First-principles data

| Formula | Space group | Case | Method | Density of states within about 0.2 eV of the Fermi energy [states/eV per atom] | Spin polarization near the Fermi level [%] | Largest local spin magnetic moment μ_spin [μB] |
|---|---|---|---|---|---|---|
| Co2Ir | P-6m2, no. 187 | on the lattice of Ru2Ir | GGA-PBEsol | 1.264 | -20.86 | 1.928 |